First-principles data

| compound | space group | system | functional | remark | result |
|---|---|---|---|---|---|
| reaction step from MoF6* and BH2* to MoF5* and BH2F* on the Mo(321) facet | - | - | harmonic transition-state theory on RPBE//rev-vdW-DF2 | a lower path, on which other bonds change too, may exist; only an estimate, as no saddle converged; a reactant or product has no intact minimum | log10 kb (s⁻¹ per site, unit coverages) at 300 °C -7.7 |
| gas-phase ligand exchange via proton transfer TiF4 + (CH3)2NNH2 → Ti(CH3N(CH3)NH)F3 + HF | - | - | transition-state theory with Eckart tunneling on r2SCAN-D4//ωB97X-D3(BJ) | the same calculation in ωB97M-V missed its lab check on rates | log10 of the high-pressure-limit rate constant (cm³ molecule⁻¹ s⁻¹) at 100 °C -17.4; log10 of the high-pressure-limit rate constant (cm³ molecule⁻¹ s⁻¹) at 200 °C -16.9; log10 of the high-pressure-limit rate constant (cm³ molecule⁻¹ s⁻¹) at 300 °C -16.4; log10 of the high-pressure-limit rate constant (cm³ molecule⁻¹ s⁻¹) at 400 °C -16.1 |
| aqueous cleavage of the Si-N bond of Si(NH2)3-NHSiH3 (a cluster model of silicon nitride) by H2O2 (keeping its O-O bond) | - | 3 additional explicit H₂O, etchant at 1 mol L⁻¹, associative reaction path | r2SCAN-D4/SMD//B3LYP-D4 | this method missed its lab check; the change with temperature is unreliable; ωB97M-V's Si-N barriers are far below those from measured etch rates | log10 of the Eyring rate constant per bond (s⁻¹) at 80 °C and 1 M etchant 4.8 |
| Fe | Im-3m | carbon diffusing interstitially, FM, p(CH4) = p(H2) = 1 bar, dilute limit assumed, compound formation neglected | RPBE + harmonic transition-state theory | this method missed its lab check on diffusivities | common logarithm of the permeability coefficient in atoms per metre per second at 100 °C -5.5; common logarithm of the permeability coefficient in atoms per metre per second at 400 °C 9.4 |
| free-standing (001) slab of polar orthorhombic (Pca21) Hf0.5Zr0.5O2 with 6 cation layers | - | polar axis c, Hf and Zr in alternate planes, at -1.5% biaxial strain, with 1 × (OH⁻ added on the positive face and H⁺ added on the negative face) per 26 Å² cell | r2SCAN+rVV10 | not checked against measurements | mean Bader charge of the cations in cation layer 1 from the face the polarization points toward 2.63 e; mean Bader charge of the cations in cation layer 2 from the face the polarization points toward 2.67 e; mean Bader charge of the cations in cation layer 3 from the face the polarization points toward 2.67 e; mean Bader charge of the cations in cation layer 4 from the face the polarization points toward 2.67 e; mean Bader charge of the cations in cation layer 5 from the face the polarization points toward 2.67 e; mean Bader charge of the cations in cation layer 6 from the face the polarization points toward 2.62 e |
| intermediate in the aqueous cleavage of the Si-O bond of Si(OSi(OH)3)2(OH)-OSi(OH)3 (a cluster model of SiO2) by HF with H3O⁺ | - | 3 further explicit waters, etchant at 1 mol/L, its parts already together, associative path; at this point: adduct | B3LYP-D4/C-PCM | - | Si–O distance to the leaving group 1.659 Å; Si–F bond distance (new bond) 1.786 Å; ∠(new ligand–central atom–leaving group) 89 deg |
| gas-phase reaction AlCl3 + HCOOH → Al(HCOO)Cl2 + HCl | - | - | ωB97M-V//ωB97X-D3(BJ) | - | enthalpy change of the reaction at 298 K -55.5 kJ/mol; reaction free energy ΔG at 100 °C and 1 bar -45.2 kJ/mol; reaction free energy ΔG at 200 °C and 1 bar -42.6 kJ/mol; reaction free energy ΔG at 300 °C and 1 bar -40.2 kJ/mol; reaction free energy ΔG at 400 °C and 1 bar -37.9 kJ/mol |
| non-crystalline Al2O3 with 7.2 F atoms per square nanometre | - | reaction Al* + 3 F* + 2 Zn(C2H5)2(g) → Al vacancy + AlF(C2H5)2(g) + 2 ZnF(C2H5)(g) at a top Al atom (originally bonded to 2 O and 2 F), surface unit cell of 1.11 nm² | RPBE//r2SCAN+rVV10 | r2SCAN+rVV10 missed its lab check on which materials etch; one patch of a glass that a learned potential made; the surface is metastable, as it has a lower form | total reaction energy per atom removed 2.98 eV |
| oxygen interstitial (O_i) in a-In-Ga-Zn-O with In:Ga:Zn = 1:4:1 | - | at a site where it rests at charge 0 as a peroxide ion, with O bonded to Ga at 2.06 Å, In at 2.26 Å, Zn at 2.29 Å, and O bonded to Ga at 1.97 Å, In at 2.17 Å, Fermi level at the conduction band minimum, against ½O2 | HSE06 hybrid DFT | a learned potential made the glass; not checked against measurements, and a related check on crystals missed; one site in one model | defect formation energy, q = 0 1.14 eV; defect formation energy, q = -2 -1.12 eV |
| bis(1-dimethylamino-2-methyl-2-propoxo)nickel adsorbed on bare Cu(111) | - | molecular adsorbate, areal density 0.67 nm⁻² | r2SCAN+rVV10 | partly dissociated, with a bond stretched by over 18% | Bader charge on the adsorbate (net, positive for electron loss) -0.58 e; ΔΦ_ads -1.51 eV |
| wurtzite GaN | P63mc | Ba on Ga's site | r2SCAN with HSE06 band edges | the host's gap may be too narrow; this method missed its lab check | charge-state transition level (+1/0) referenced to the VBM 0.68 eV; donor ionization energy (+1/0) 2.54 eV; acceptor ionization energy (0/−1) 1.20 eV; charge-state transition level (0/−1) under the CBM 2.02 eV |
| bare Rh(111) | - | ordered monolayer of the thiol C8H18S (R-SH → RS* + ½ H2, R = octyl), 5.36 molecules per nm², 1 per cell | rev-vdW-DF2 | - | number of gauche defects in the chains 0 per cell; mean number of adsorbate–substrate bonds 3 per molecule; mean bonding distance between sulfur in the molecule and rhodium in the surface 2.45 Å |
| gas-phase reaction TiCp2H2 → TiCp2H + H | - | - | PBE0-D3(BJ) | not checked against measurements | BDE at 298 K 210.4 kJ/mol; ΔrS(298 K, 1 bar) 118 J/(mol K) |
| amorphous SiO2 with 4.1 OH per nm² | - | Cl atom (bonded to Nb; Cl-Nb 2.26 Å) of intact adsorbed NbCl5, coverage 0.69 per nm² | HSE06 ΔSCF on r2SCAN+rVV10 geometries | not checked against measurements; one small patch, and a learned potential made the glass; the surface is metastable, as it has a lower form | Cl 2p3/2 core-level binding energy shift ΔEB referenced to Cl in the 2.27 Å Cl–Nb bond of the free NbCl5 molecule -1.02 eV |
| CH3NCH2 surface species on tetragonal MoSi2(110) with Mo and Si in the outermost layer | - | - | detailed balance with unit sticking on r2SCAN+rVV10//rev-vdW-DF2 | the same calculation in rev-vdW-DF2 missed its lab check on binding energies | log10 of the desorption rate constant in s⁻¹ at 200 °C -6.2; log10 of the desorption rate constant in s⁻¹ at 300 °C -1.9; log10 of the desorption rate constant in s⁻¹ at 400 °C 1.0 |
| the first transition state in the aqueous cleavage of the Si-F bond of Si(OH)F2-F by water | - | 3 further explicit waters, in pure water, associative path; at this point: Si-O forms | B3LYP-D4/C-PCM | - | Si–F distance to the leaving group 1.596 Å; unsigned wavenumber of the imaginary mode 56 cm^-1; Si-O distance (forming bond) 2.507 Å; ∠(forming bond, bond to LG) 76 deg |